Simulation summary

C4H7Cl3O (P21/c) / r2SCAN+rVV10 / principal component of the electric field gradient at the oxygen site -18.5 ×10²¹ V/m² / (Vxx − Vyy)/Vzz at the O site 0.29 / O quadrupolar coupling constant CQ (absolute value) 11.4 MHz / highest ν_NQR(O) 3.38 MHz
Au2CuIn (I-4m2) / DFT-r2SCAN / ⟨ε2^inter⟩ (800–2500 nm) 35
CsUVBr6 (P312) / r2SCAN+U+rVV10 / ΔHf -1.6 eV atom⁻¹
raspite (lead tungstate) / r2SCAN shifted to the HSE06 gap / n (E ∥ b, λ = 589 nm) 2.24 / index of refraction at 589 nm for light polarized 53° from the c-axis 2.27 / index of refraction at 35° to the a-axis for a wavelength of 589 nm 2.34 [measured: refractive index 2.27 (raspite, at 589 nm)]
Ti8Ir2Ga (C2/m) / DFT-r2SCAN / mean Bader charge on titanium atoms 0.77 e / mean Bader charge on iridium atoms -2.35 e / mean Bader charge on gallium atoms -1.46 e
Ca2YZrAs4 (P2/m) / DFT-r2SCAN / ΔHf -1.4 eV atom⁻¹
AgCuInCl6 (C2) / DFT-r2SCAN / m*_DOS (electrons) 3.2 m0 / Nc at 300 K 1.4e+20 cm⁻³ / spacing of the two lowest conduction bands in the spin channel of the CBM 2.23 eV / exchange splitting between the conduction band minima of the two spin channels 1.99 eV / effective hole mass 1.3 m0 / m*_DOS,h 0.91 m0
Sc6Ni2Ru (Immm) / DFT-r2SCAN / plasma energy 1.70 eV / root-mean-square Fermi velocity 1.64 ×10⁵ m/s / ρ0λ product 30.8 ×10⁻¹⁶ Ω m² / lowest plasma frequency ωp 1.40 eV / plasma frequency along the direction where it is highest 1.87 eV / ρλ along the most favorable axis 27.6 ×10⁻¹⁶ Ω m²
Zn4SeS3 (P-43m) / r2SCAN + SOC / r2SCAN-calculated gap including spin-orbit effects 2.35 eV
CrSbO2F6 (P-1) / r2SCAN+U+rVV10 / band gap pressure coefficient -0.9 meV/GPa / calculated change in band gap per unit volumetric strain 0.02 eV / calculated slope of the minimum direct gap vs. ln(V/V0) -0.05 eV / fractional change in magnetic moment per fractional change in volume -0.10 / hydrostatic bulk modulus 21.5 GPa
ScTiPd2 (Fm-3m) / DFT-r2SCAN / interband ε2 at 0.5 eV 108 / interband ε2 at 0.75 eV 38 / interband ε2 at 1 eV 28 / interband ε2 at 1.25 eV 22 / interband ε2 at 1.5 eV 14 / interband ε2 at 2 eV 4.9
C20H15NO3 (P-1) / r2SCAN+rVV10 / electron effective mass 14.00 m0
Cs2NaNiCl6 (P-3m1) / r2SCAN+U+rVV10 / plasma energy 0.89 eV / root-mean-square Fermi velocity 1.73 ×10⁵ m/s / ρ0λ product 111 ×10⁻¹⁶ Ω m² / lowest plasma frequency ωp 0.08 eV / plasma frequency along the direction where it is highest 1.09 eV / ρλ along the most favorable axis 74.0 ×10⁻¹⁶ Ω m²
Tl3NpF8 (Pm-3m) / DFT-r2SCAN / Np-site μ_spin magnitude (incl. SOC) 1.72 μ_B
Gd3ReO7 (Cmcm) / DFT-HSE06 / calculated bandgap 1.6 eV
Ta14NbAl (Cmmm) / DFT-r2SCAN / L* 77 / CIELAB a* 6 / CIE b* 8 / CIELAB chroma 10
hydrogen (Pa-3) / r2SCAN + SOC / valence-band spin splitting 0.00 meV / spin-splitting parameter α of the valence band 0.00 eV Å / conduction-band spin splitting 0.00 meV / coefficient α of the linear-in-k spin splitting in the conduction band 0.00 eV Å
Sc2PuI6 (C2/m) / r2SCAN+rVV10 / cell volume per atom 35 Å³ per atom
La2NiRhSn4 (Amm2) / DFT-r2SCAN / elastic constant C55 41.8 GPa / elastic constant C66 36.4 GPa
CsUS3 (P63/mmc) / r2SCAN+rVV10 / NN U–S separation 2.63 Å / NN Cs–S separation 3.68 Å
DyMoO4Br (P-1) / DFT-r2SCAN / 5d-projected electron count per Dy site in the occupied bands 1.2 / occupied Dy 5d band center relative to the valence band maximum -3.89 eV / 4d-projected electron count per Mo site in the occupied bands 3.4 / occupied Mo 4d band center relative to the valence band maximum -5.42 eV / 2p-projected electron count per O site in the occupied bands 4.7 / occupied O 2p band center relative to the valence band maximum -3.75 eV
CrSbF4 (Pmn21) / DFT-HSE06 / maximum magnitude of the atomic-sphere moment μ(Cr) 2.79 μ_B
RbScSiO4 (P21/m) / DFT-r2SCAN / ΔHf -3.1 eV atom⁻¹
InCrS3 (Cmc21) / r2SCAN+rVV10 / ratio of bulk modulus to shear modulus 2.06 / longitudinal wave speed cL 4.29 km s⁻¹ / shear sound velocity 2.33 km s⁻¹ / average sound velocity 2.60 km s⁻¹ / θ_Debye 283 K / minimal lattice thermal conductivity (k_min) 0.66 W/mK